{"formula": "TaRh2", "sg": "Immm", "xc": "RPA@r2SCAN", "E_f [eV/atom]": -0.4}
{"formula": "GeSnSTe", "sg": "R3m", "xc": "hybrid DFT (HSE06)", "computed band gap [eV]": 0.7}
{"formula": "SrPtGa6", "sg": "P4/mmm", "xc": "DFT (r2SCAN)", "atomic volume [Å3/atom]": 19}
{"formula": "keatite (silica)", "sg": "P4_32_12", "case": "sheared by +1.2% between the [001] and [110] axes", "xc": "non-SCC DFTB (tight binding)", "E_strained − E_unstrained [meV per atom]": 0.128, "shear component of the stress tensor [GPa]": 0.212}
{"formula": "MgCd2ZnS4", "sg": "P-42m", "case": "on the lattice of MgCd2ZnSe4", "xc": "GAM", "Voigt–Reuss–Hill shear modulus [GPa]": 18.04, "VRH Young's modulus [GPa]": 42.89, "elastic stiffness constant C11 [GPa]": 42.58, "elastic stiffness constant C12 [GPa]": 13.01, "elastic stiffness constant C13 [GPa]": 13.26}
{"formula": "Pt7Si", "sg": "Fm-3m", "xc": "DFT (PBEsol)", "atomic volume [Å3/atom]": 15}
{"formula": "MgY2Ni9", "sg": "R3m", "case": "-0.75% biaxial strain parallel to (10-10)", "xc": "hybrid DFT (HSE06)", "computed band gap [eV]": 0.0}
{"formula": "RuO4 (ruthenium tetroxide)", "sg": "C2/c", "case": "-1% biaxial strain parallel to (001)", "xc": "DFT (LDA)", "remark": "doubtful", "mh* (harmonic average over directions) [m0]": 1.832}
{"formula": "RuPdGe2Si2", "sg": "R-3m", "xc": "SevenNet-l3i5 (machine-learned potential)", "elastic stiffness constant C11 [GPa]": 132.4, "elastic stiffness constant C12 [GPa]": 143.3, "elastic stiffness constant C13 [GPa]": 120.2, "elastic stiffness constant C33 [GPa]": 127.3, "elastic stiffness constant C44 [GPa]": 6.65}
{"formula": "ordered ZnS0.5Se0.25Te0.25", "sg": "Pm", "case": "-1.6% biaxial strain parallel to (001)", "xc": "HISS", "computed direct band gap [eV]": 1.990}
{"formula": "YCuSTe", "sg": "P2_1/c", "case": "sheared by +2.25% between the [010] and [100] axes", "xc": "DFT (PBEsol)", "computed band gap [eV]": 0.5}
{"formula": "ordered Zr0.5Ti0.5Te2", "sg": "P2/m", "case": "+2.4% biaxial strain parallel to (100)", "xc": "r2SCAN+rVV10", "remark": "doubtful: the average over energy may be far from the value at the Fermi level itself, and can even change the other way", "DOS within ~0.2 eV of EF [states/eV per atom]": 0.325}